Crystal & Symmetry & Case & Theory & Remark & Result \\
\hline
monoclinic hafnium oxide & P2₁/c & Nb on the Hf site paired with Al on the Hf site (Nb_Hf–Al_Hf), spin-1/2 center with charge -1 and roughly C1 symmetry & r2SCAN on HSE06 geometries & - & total aluminum spin population 0.00 electrons; total hafnium spin population 0.06 electrons; total niobium spin population 0.73 electrons; total oxygen spin population 0.20 electrons \\
gas-phase proton-transfer reaction SiCl(CH₃)₃ + HBr → SiBrCl(CH₃)₂ + CH₄ & - & - & PBE0-D3(BJ)//ωB97X-D3(BJ) & - & enthalpy change from reactants to products at 298 K -95.3 kJ/mol \\
GaAs (gallium arsenide) & - & N at an interstitial site (Nᵢ), lowest-energy structure taken separately for each charge & HSE06 & the spin is unsure; a charge isn't stable at this strain & defect level (+1/0) above Ev with +2% biaxial strain in the (001) plane, in the energetically preferred orientation -0.036 eV \\
gaseous PH2F & - & name: fluorophosphine & G0W0@ωB97X-D3(BJ)//ωB97X-D3(BJ) & - & binding energy of occupied level 1, counted from the highest, with levels of like energy grouped 10.7 eV; binding energy of occupied level 2, counted from the highest, with levels of like energy grouped 13.5 eV; binding energy of occupied level 3, counted from the highest, with levels of like energy grouped 16.1 eV; binding energy of occupied level 4, counted from the highest, with levels of like energy grouped 16.7 eV; binding energy of occupied level 5, counted from the highest, with levels of like energy grouped 17.2 eV \\
amorphous indium gallium zinc oxide with an atomic ratio of In:Ga:Zn = 2:1:3 & - & O atom (neighbours Zn at 1.92 Å (which has 4 O), In at 2.04 Å (5 O), In at 2.06 Å (6 O)), pristine structure from quench run 1, 1 eV line broadening, absolute energy scale set by the measured peak of ZnO & LAK with a full core hole on r2SCAN geometries & not checked against measurements; a learned potential made the glass & maximum cross-section σ_max of the 1st of 3 O K-edge absorption peaks 0.66 Mb; oxygen K-edge photoabsorption cross section at peak 2 of 3 0.66 Mb; peak absorption cross section σ_peak at the oxygen K edge (3rd peak out of 3) 0.91 Mb \\
clean (0001) surface of ruthenium & - & band of the Zn-C stretch of CH2 bonded to C and Zn (one mode per cell) at the reacting site before the step ZnEt* → Zn* + Et* (earlier: ZnEt2 dissociates at its bond to Et), 1.0 nm² per periodic cell & rev-vdW-DF2 & not checked against measurements & IR intensity per cell from the dynamic dipole normal to the surface 3.8 km/mol \\
the aqueous cleavage of the Sn-O bond of Sn(OH)3-OGa(OH)2(H2O) (a cluster model of an oxide of In, Ga, Zn or Sn, such as IGZO or ITO) by water & - & 3 further explicit waters, in pure water, hydrolysis & LC-ωPBE-D3(BJ)/SMD//B3LYP-D4 & this method missed its lab check; the metal has fewer neighbors than in many solids, so may react far more easily than its film; the metal may hold too few waters; ωB97M-V's barriers on metals are below measured ones; forms with a further bridge, which can be much lower, were left out & free energy of activation ΔG_act (25 °C, max. rise from reactants or any prior minimum) 50.5 kJ/mol; log10 of the reaction rate per bond in 1/s from the Eyring equation for pure water at 25 °C 3.9 \\
H-terminated Si₀.₅Ge₀.₅(100)-(2×1) with one H per dimer atom & - & reaction Si-H* + SiCl4 → Si-SiCl3* + HCl (ligand exchange on a hydrogen-ended surface), in-plane supercell area 1.22 nm² & HSE06-D3(BJ)//r2SCAN+rVV10 & not checked against measurements; one random arrangement of the alloy & activation barrier relative to the adsorbed state 1.93 eV; energy of the transition state above the separated reactants 1.47 eV; reverse barrier height with respect to the products in their adsorbed state 1.52 eV; Ea,overall incl. desorption (largest energy increase from any state to a later one) 1.93 eV \\